DFT results

When a neutral H$_\text{i}$ center in monoclinic In$_3$GaN$_2$As$_2$ (Cm, no. 8) (48-atom simulation cell, with respect to the elemental phases) is calculated with N12 (remark: doubtful: it includes the strain energy of another functional's geometry), the formation energy is -0.14 eV.

We ran DFT-PBEsol on a neutral V$_\text{Si}$ center in ThCr2Si2-type LaCo$_2$Si$_2$ (25-atom simulation cell, with respect to the elemental phases) and found that its formation energy is 3.53 eV.